| compound | symmetry | system | theory | remark | result |
|---|---|---|---|---|---|
| Hf₄In₅Mg | P4/mmm, no. 123 | (101)-oriented surface, 12.2 Å film | GGA-PBEsol | - | surface formation energy 1.48 J/m^2 |
| Al₅Rh₂ | P6₃/mmc, no. 194 | Mo substitutional on Rh (Mo_Rh) (12-fold site), 1 in 8 | r²SCAN | - | unit-cell parameter a 7.901 Å; lattice constant c 7.918 Å; average of the 12 shortest interatomic distances from the doping site 2.713 Å; change in cell volume per atom 1.229 % |
| AlNi₃Ta₂ | P6₃/mmc, no. 194 | (101̄0)-oriented surface, 8.4 Å film | r²SCAN | - | mean nearest-neighbour (NN) spacing 2.482 Å; slab thickness d between the centres of the outermost atoms 7.059 Å; minimum interatomic distance 2.315 Å |
| CrNi₃ | P6₃/mmc, no. 194 | - | HSE06 | - | DOS within ~0.4 eV of EF 0.406 states/eV per atom; spin polarisation in the vicinity of the Fermi level -17.74 %; maximum site-projected spin moment 3.600 Bohr magnetons |
| PdCu2Au4 | P4/mmm | - | r²SCAN | doubtful | excess enthalpy over a mechanical mixture of P4/mmm PdAu₆ and P4/mmm PdCu₆ -62.81 meV/atom |
| HfSSe | P2₁/m, no. 11 | nanosheet, 1 layer | HSEsol | - | ionization potential 6.37 eV |
| η-Mn₃N₂ | - | (110)-oriented surface, 5.9 Å film | HSE06 | not the ground state | theoretical energy band gap 0.00 eV |
| Mo₃NbW₂ | Cmmm, no. 65 | (010)-oriented surface, 9.5 Å film | PET-MAD-S 1.6 (machine-learned potential) | - | surface formation energy 3.81 J/m^2 |
| Cu2CdGeSe3S | Cm | - | HSE06 | doubtful: it includes the strain energy of another functional's geometry | excess enthalpy over a mechanical mixture of I4̄2m Cu₂CdGeSe₄ and I4̄2m Cu₂CdGeS₄ 3.341 meV/atom |
| In4P3Sb | R3m | neutral P-on-Sb antisite, 32-atom cell, from the pure elements | optB88-vdW | doubtful: it includes the strain energy of another functional's geometry | E_f -0.74 eV |
| TiCu2 | P63/mmc | Zn substituting for Cu (site 1 of 2), 1 in 24 | BEEF-vdW | - | DOS within ~0.4 eV of EF 0.938 states/eV per atom; spin polarisation in the vicinity of the Fermi level 25.27 %; cell spin magnetic moment 18.89 Bohr magnetons; maximum site-projected spin moment 1.052 Bohr magnetons |
| Ca3Al3Si2TaO14 | P321 | Cd substituting for Al, 1 in 9 | BEEF-vdW | doubtful: the cell isn't fully relaxed | energy of substitution 7.42 eV |
| Au₂Pd₉Pt | P4/mmm, no. 123 | - | r²SCAN | - | unit-cell parameter a 3.954 Å; lattice constant c 11.78 Å |
| BiCSc₂Y | P2/m, no. 10 | Ge substitutional on Bi (Ge_Bi), 1 in 6 | PET-MAD-S 1.6 (machine-learned potential) | - | energy of substitution -0.28 eV |
| Al₁₀Ba₇ | R3̄m, no. 166 | neutral Ba vacancy (V_Ba) (13-fold site), 34-atom cell | r²SCAN | - | DOS within ~0.4 eV of EF 0.464 states/eV per atom |
| K₂Mg₂O₇Si₂ | P3̄1m, no. 162 | (101̄0)-oriented surface, 13.2 Å film | SOGGA | - | ionization potential 3.86 eV |
| PTe₂Y₃ | - | film, in (101̄0) orientation,, about 11 Å thick (on the ordered crystal's own axes) | LDA | - | work function 3.57 eV |
| AlC₃Nb₄ | P6₃/mmc, no. 194 | - | optB88-vdW | - | DOS within ~0.4 eV of EF 0.319 states/eV per atom |
| Cs₂Pb₂Se₄Sr | C2/m, no. 12 | neutral Se vacancy (V_Se) (7-fold site), 27-atom cell | HISS+SOC | doubtful | theoretical largest gap near EF 0.881 eV |
| Ca₂NNiPt | P4/mmm, no. 123 | Pd substitutional on Pt (Pd_Pt), 1 in 6 | GGA-PBEsol | - | DOS within ~0.4 eV of EF 0.397 states/eV per atom |
| Co₃Cu₄Sc₂ | Fmmm, no. 69 | - | r²SCAN | - | magnetic moment per atom 0.37 μB per atom |
| InIr₂Mg | P4/mmm, no. 123 | neutral In vacancy (V_In), 32-atom cell, from the pure elements | r²SCAN | - | E_f 4.11 eV |
| Li₂O₃Ti | C2/c, no. 15 | (010)-oriented surface, 8.6 Å film | HSEsol | - | theoretical energy band gap 3.70 eV |
| ordered Hf₀.₅Zr₀.₅Si₂ | P1̄, no. 2 | - | HSE06 | - | mean atomic volume 16.4 A^3/atom |